Computed values

CuFeBr2I2 (P1), biaxially strained by +2% in the (010) plane, cell otherwise fixed | DFT-r2SCAN | magnetic moment per atom 0.00 μ_B/atom
CaIrGaSn (Cmc21), under 1.5 GPa pressure | DFT-HSE06 | density of states within about 0.2 eV of the Fermi energy 0.366 states/eV per atom
HgPbF6 (R-3), lattice parameters set to HgRhF6 values | DFT-HSE06 | calculated E_g (direct) 3.293 eV
silica (Ia-3d) | DFT-r2SCAN | lowest zone-centre optic mode frequency (negative when imaginary) 10.18 cm^-1 | average high-frequency dielectric constant 1.970 | n_avg (long-wavelength limit, mean over directions) 1.404 | n_e − n_o 0.000; vs lab value: SiO2 (amorphous): electronic permittivity 2.13; SiO2 (amorphous, silica glass): refractive index 1.459 (fibre); SiO2 (quartz (amethyst), P3121): size of the birefringence 0.009 (single crystal)
Ag6AsPS6 (R3), under 1 GPa pressure | HSE06@PBE | calculated E_g (direct) 2.461 eV
Co2Sn3 (C2/m) | DFT-r2SCAN | min. NN distance for Sn 2.393 Å
ZrAl2N (Cmmm) | DFT-r2SCAN | bulk modulus B 151 GPa
Y4Ag3Zn (P4/mmm) | DFT-PBEsol | cell volume per atom 22.6 A^3/atom
CaPtGa6 (P4/mmm), +1% (001) biaxial strain | DFT-r2SCAN | calculated energy band gap 0.00 eV
MnFe4Pt3Co4 (Pmmm) | PBEsol+DMFT | largest long-lived d-shell local moment in the paramagnetic state 3.722 Bohr magnetons | max. d-shell μ_inst 3.861 Bohr magnetons
HfSe (P63/mmc) | RPA@PBEsol (remark: doubtful: it includes the strain energy of another functional's geometry) | ΔE_f -1.16 eV atom⁻¹
MgMn4S4Te (I-4m2) | DFT-r2SCAN | magnetic moment per atom 2.00 μ_B/atom
PdCo3Ni3 (R3m) | SevenNet-0 (machine-learned potential) | G_VRH 61.55 GPa | VRH Young's modulus 168.6 GPa | C11 334.7 GPa | C12 191.7 GPa | C13 137.9 GPa | C33 342.9 GPa
BaScCuSe3 (Cmcm), +1.5% uniaxial strain along [100] | DFT-r2SCAN | harmonic average of the effective mass of holes over crystal directions 0.478 m_0 | E_strained − E_unstrained 1.574 meV/atom | uniaxial stress (tension positive) 1.443 GPa
VAg5 (P2/m) | DFT-r2SCAN | ΔE_f 0.15 eV atom⁻¹
C7H4Cl2Se (P21/m) | r2SCAN+D3(BJ) | G_VRH 3.28 GPa | VRH Young's modulus 8.98 GPa | Voigt-Reuss-Hill Poisson ratio ν_VRH 0.369